mTASK gives K₃NaCl₄ in Cmmm, orthorhombic a mean electron mass of 0.53 m_e.

DFT-PBEsol gives Cs₃Rb₂AgSb₂ in R3̄m, rhombohedral a mean electron mass of 0.18 m_e.